First-principles data

F on O's site in amorphous InGaZnO4 of low density (5.24 g/cm³) (at an O site originally bonded to Ga at 1.83 Å, Zn at 1.98 Å, In at 2.05 Å) was studied in HSE06 hybrid DFT (remark: a learned potential made the glass; not checked against measurements; one site in one model), where its Fermi level, counted upwards from the conduction band minimum, at which the ion takes two electrons and parts into a neutral O vacancy and a distant ion (charge +1) equals 0.20 eV.